Hf(NH) on the Hf/N-terminated (100) surface of HfN was studied in rev-vdW-DF2 (remark: the program warned about an electronic state), where its shortest Hf–N bond length between adsorbate and surface equals 2.10 Å, its shortest Hf(adsorbate)–Hf(surface) bond length equals 3.06 Å, its shortest N–Hf bond length between adsorbate and surface equals 2.13 Å, its d(Hf–N) in the adsorbate equals 1.96 Å and its d(N–H) in the adsorbate equals 1.02 Å.
Within r²SCAN+rVV10, HfBr4 adsorbed on TiN(111), with a full layer of NH in the places of the next N (coverage 1.08 per nm², intact) (remark: an idealized termination) is found to have a shortest bond from adsorbate Hf to surface N of 2.26 Å, a shortest H···Br hydrogen-bond distance (surface N-H donor) of 2.14 Å and a largest change in d(Br–Hf) from the free to the adsorbed molecule of 0.277 Å.
Hf(MeCp)2Me(OMe) adsorbed on bare β-Mo2N(001) (coverage 0.69 per nm², intact) was studied in rev-vdW-DF2 (remark: partly dissociated, with a bond stretched by over 18%; the surface is metastable, as it has a lower form; at best metastable, as a reacted form is lower in r2SCAN+rVV10), where its shortest bond from adsorbate Hf to surface N equals 2.17 Å.